Computed values

Al3NiY in #62, +1.5% uniaxial deformation along [010]
functional: r2SCAN
longest Y bond length in the first coordination shell: 3.326 Å
average transverse strain: -0.329 %